Calculated properties

According to HSE, orthorhombic Y3PS2 (space group Immm) has a calculated Eg of 0.00 eV.
According to HSE06+D3(BJ), triclinic PN2Br5 (space group P1) has a calculated Eg of 2.79 eV.